Simulation summary

With WC, we obtain for rhombohedral Ca2Pd3As (R-3m, rhombohedral) (remark: doubtful: it includes the strain energy of another functional's geometry) an energy of formation of -0.82 eV per atom.